1. monoclinic BaAg2PdF6 (C2/m, monoclinic): r2SCAN electrons per atom (filled shells, F 2p) 5.7, band centre from the valence band top (filled shells, F 2p) -4.08 eV